Cu3In2AlO6, (100) thin film, thickness: approx. 14 Å, indexing: ordered cell, substitution: Se for outermost O; PBEsol; calculated electronic band gap 0.00 eV
ZnTe (F-43m), (110) surface, 13.1 Å film; PBE; calculated electronic band gap 1.54 eV [observed: bulk ZnTe (sphalerite, F-43m): band gap = 2.25 eV (at Γ)]
Si6C3SnGe2 (Cm), (010) surface, 10.8 Å film; PBE; surface energy 1.21 J/m²
TaGe2 (P6_222, No. 180); r2SCAN+rVV10; average DOS within approximately ±0.2 eV of the Fermi level 0.358 states/eV per atom
GeSi2O6 (C2, No. 5), neutral missing Ge atom, 36-atom simulation cell; r2SCAN; net magnetic moment of the simulation cell (spin only) 4 μ_B
Li2TaPO6 (R3, No. 146), neutral missing P atom, 40-atom supercell, referenced to the pure elements; PBEsol; E_form 15.53 eV
ScNbP2Br2 (Pm), sheet, 3 layers; LDA (remark: doubtful); ionization energy 5.82 eV
InGaPAs (Pm, No. 6), (010) facet, 14.2 Å thick film; HSE06@PBE; calculated electronic band gap 1.60 eV
Ba2ZnO3 (C2/c, No. 15), (001) facet, 18.7 Å thick film; revTPSS; ionization energy 4.08 eV
Ag2Cu2Al (R3m, No. 160), Si replacing Al, x_Si = 14.3%; PBEsol; lattice parameter a 2.780 angstrom; length of lattice vector c 32.06 angstrom; ⟨d⟩ from the doped site to its 12 NNs 2.701 angstrom; change in cell volume per atom -0.361 %
ZrTiPt2Si2 (Pmn21), (100) surface, 3.8 Å film; r2SCAN (remark: doubtful: the gap is so narrow that the bands may be crossed or inverted); calculated electronic band gap 0.02 eV
Ge7C (P3m1, No. 156), neutral missing Ge atom (site 2 of 7), 32-atom simulation cell; PBEsol; average displacement of first-nearest-neighbor atoms away from the defect site -0.378 angstrom; maximum host-atom displacement 0.407 angstrom